Computed values

crystal & symmetry & system & functional & remark & result \\
\hline
Cu$_2$P$_7$ & C2/m, No. 12 & - & rev-vdW-DF2 & - & average volume per atom 17.9 Å^3/atom \\
*HCOOH → *COOH + *H on Mo(110) predosed with fluorine to 10.7 atoms nm⁻² & - & in-plane cell area 1.12 nm² & harmonic transition-state theory on r2SCAN+rVV10//rev-vdW-DF2 & the same calculation in rev-vdW-DF2 missed its lab check on clean surfaces' barriers; the layer has a lower arrangement that the search missed; the barrier may be too high, as the path starts above the reactants' lowest state; the layer rearranges into a higher form than its reference, and a lower one may exist; any barrier to entering the layer is left out & log10(reaction probability per collision from the gas) at 300 °C, site blocking by the layer ignored 0.0 \\
gas-phase reaction of Rh(CH$_2$CHCH$_2$)(CO)$_2$ with SiH$_2$Cl$_2$ giving the oxidative-addition product RhH(CH$_2$CHCH$_2$)(SiHCl$_2$)(CO)$_2$ & - & - & transition-state theory with Eckart tunneling on PW6B95-D3(BJ)//ωB97X-D3(BJ) & the same calculation in ωB97M-V missed its lab check on rates; part of the path wasn't followed, so the barrier may be higher; a lower saddle may exist; overstated, as the saddle lies below the reactants; may be far slower at low pressure & log10(k$_∞$/cm³ molecule⁻¹ s⁻¹) at 100 °C -17.4; log10(k$_∞$/cm³ molecule⁻¹ s⁻¹) at 200 °C -17.0; log10(k$_∞$/cm³ molecule⁻¹ s⁻¹) at 300 °C -16.8; log10(k$_∞$/cm³ molecule⁻¹ s⁻¹) at 400 °C -16.6 \\
gas-phase reaction Al(C2H5)2(hfac) → AlH(C2H5)(hfac) + C2H4 & - & hfac: hexafluoroacetylacetonate & CCSD(T)//PBE0-D3(BJ) & the same calculation in ωB97M-V missed its lab check on main-group barriers & single-step activation enthalpy at 298 K 220.5 kJ/mol \\
Si(111), with one H on each top Si atom & - & etch step (*Si)SiH2F + HCl(g) → *SiH + SiH2ClF(g) (HCl breaking the last Si-Si back bond), 1.15 nm² cell & r2SCAN+rVV10 & - & ZPE(TS) − ZPE(adsorbed state) -0.05 eV; ΔZPE of the transition state relative to the separated reactants 0.00 eV; zero-point energy contribution to the adsorption energy prior to reaction 0.04 eV; ΔE$_{ZPE}$ for the reaction, from isolated reactants to isolated products 0.06 eV \\
Bi_Se point defect in suspended monolayer 1T-PtSe$_2$ & - & - & dielectric-dependent range-separated hybrid r2SCAN & - & maximum stable defect charge q$_{max}$ 1 e; minimum stable charge state -1 e \\
a-Si$_3$N$_4$ surface bearing 4.3 NH$_2$ groups and 4.3 NH groups per nm² & - & reaction [C2F3O2]* + HfCp(NMe2)3 → NMe2* + [C2F3O2]Hf(C5H5)(NMe2)2 (HfCp(NMe2)3 = (cyclopentadienyl)tris(dimethylamido)hafnium) at a full inhibitor layer of CF3COOH (bound by CF3COOH + NH2* → C2O2F3* + NH3; 3.4 per nm²), less one molecule per cell,, A = 1.16 nm² per cell & rev-vdW-DF2//r2SCAN+rVV10 & not checked against measurements; its edge-sharing tetrahedra may be unusually reactive; one patch of a glass that a learned potential made; the slab has a lower form & ΔE, separated reactants → adsorbed products -1.28 eV; reaction energy between isolated reactants and isolated products -0.65 eV \\
short-circuited W(110)/Hf$_{0.5}$Zr$_{0.5}$O$_2$(001)/W(110) capacitor with a polar Pca2_1 film & - & 8 cation planes thick, ordered alloy, bcc W strained to fit the film, abrupt single-domain model, polarization counted from cubic fluorite, with Al in place of all the outermost cations and 1/2 O removed for each outermost cation at its top interface & LDA on r2SCAN+rVV10 geometries & not checked against measurements & difference in average electron barrier height of the two interfaces (polarization up minus down) -0.59 eV; net energy change on reversing the polarization from down to up -0.44 J/m² \\